## Mg6SeS2Te3 (P31m, no. 157), under biaxial strain of -0.5% in the (0001) plane
r2SCAN meta-GGA results
strain-induced change in total energy: 0.362 meV atom⁻¹
half-trace of the in-plane stress tensor (compression negative): -0.396 GPa

## Fe3B (Pnma), +0.5% uniaxial strain along [001]
HSE06 hybrid DFT results
remark: doubtful
strain-induced change in total energy: 0.292 meV atom⁻¹
uniaxial stress (+ tensile, − compressive): 0.989 GPa

## Pd3Au3In2 (Pmmm, no. 47), under uniaxial strain of -1% in the [001] direction
r2SCAN meta-GGA results
strain-induced change in total energy: 0.402 meV atom⁻¹
uniaxial stress (+ tensile, − compressive): -0.590 GPa

## stannite Cu2HgGeS4 (I-42m, no. 121), under uniaxial strain of +2% in the [100] direction
PBEsol+SOC results
strain-induced change in total energy: 1.224 meV atom⁻¹
uniaxial stress (+ tensile, − compressive): 1.029 GPa

## 1T-palladium diselenide (P-3m1, no. 164), uniaxially strained by +2% along [1-100], zero transverse strain
PET-OMat-S (machine-learned potential) results
strain-induced change in total energy: 2.995 meV atom⁻¹
uniaxial stress (+ tensile, − compressive): 2.298 GPa

## Ti3IrNi3Si5 (R3m, no. 160), under biaxial strain of -1% in the (0001) plane
PET-OMat-S (machine-learned potential) results
strain-induced change in total energy: 1.800 meV atom⁻¹
half-trace of the in-plane stress tensor (compression negative): -2.003 GPa

## zirconia (P42/nmc, no. 137), applied [001]–[110] shear of +2.25%
DFT (PBEsol) results
strain-induced change in total energy: 0.584 meV atom⁻¹
shearing stress (τ): 0.772 GPa

## V2MoAl (P42/mmc, no. 131), under uniaxial strain of -1% in the [110] direction
MACE-MPA-0 (machine-learned potential) results
strain-induced change in total energy: 0.765 meV atom⁻¹
uniaxial stress (+ tensile, − compressive): -1.691 GPa

## La2Au6Al (P-3m1), -1.6% uniaxial strain along [0001]
MACE-MPA-0 (machine-learned potential) results
strain-induced change in total energy: 0.837 meV atom⁻¹
uniaxial stress (+ tensile, − compressive): -0.774 GPa

## BaSrZr2O6 (Imm2, no. 44), under uniaxial strain of +2% in the [100] direction
r2SCAN meta-GGA results
strain-induced change in total energy: 3.936 meV atom⁻¹
uniaxial stress (+ tensile, − compressive): 4.561 GPa

## Y2MnZrS6 (R3, no. 146), under biaxial strain of -0.8% in the (10-10) plane
PET-OMat-S (machine-learned potential) results
strain-induced change in total energy: 0.751 meV atom⁻¹
half-trace of the in-plane stress tensor (compression negative): -0.652 GPa

## WC-type ruthenium monoboride, uniaxially strained by +1.6% along [11-20], zero transverse strain
PET-OMAD-S (machine-learned potential) results
strain-induced change in total energy: 3.620 meV atom⁻¹
uniaxial stress (+ tensile, − compressive): 7.337 GPa

## CoPd2NiSi4 (Pm, no. 6), under biaxial strain of -2% in the (001) plane
MACE-MPA-0 (machine-learned potential) results
strain-induced change in total energy: 10.13 meV atom⁻¹
half-trace of the in-plane stress tensor (compression negative): -6.267 GPa

## LuHI2 (P63/mmc), +1.6% uniaxial strain along [11-20], other dimensions held
r2SCAN+D3(BJ) results
strain-induced change in total energy: 1.513 meV atom⁻¹
uniaxial stress (+ tensile, − compressive): 1.359 GPa

## ScAl3N4 (R3m), -2.25% biaxial strain in the (11-20) plane
DFT (PBEsol) results
strain-induced change in total energy: 13.73 meV atom⁻¹
half-trace of the in-plane stress tensor (compression negative): -8.433 GPa

## Sn4Si9C (Cm, no. 8), under uniaxial strain of +1.6% in the [001] direction
AM05 results
strain-induced change in total energy: 2.383 meV atom⁻¹
uniaxial stress (+ tensile, − compressive): 2.227 GPa